At the transition-state theory on r²SCAN+rVV10 level, the etch step (*Si)3Si• + NF3(g) → (*Si)3SiF + NF2(g) (the dangling bond taking F from NF3) on (111) surface of silicon with one F atop every top-layer Si atom (1.15 nm² cell) (remark: this method missed its lab check on barriers; semilocal DFT tends to lower or remove radicals' barriers) shows a log10 of the gas-surface reaction rate per open site in s⁻¹ at 1 Torr and 25 °C, gas phase as the initial state of 3.5, a log10 of the gas-surface reaction rate per open site in s⁻¹ at 1 Torr and 250 °C, gas phase as the initial state of 3.2, a log10 of the gas-surface reaction rate per open site in s⁻¹ at 1 Torr and 600 °C, gas phase as the initial state of 3.3, a log10 of the unimolecular rate constant in s⁻¹ at 25 °C, adsorbed state to transition state of 10.7 and a log10 of the unimolecular rate constant in s⁻¹ at 250 °C, adsorbed state to transition state of 11.6.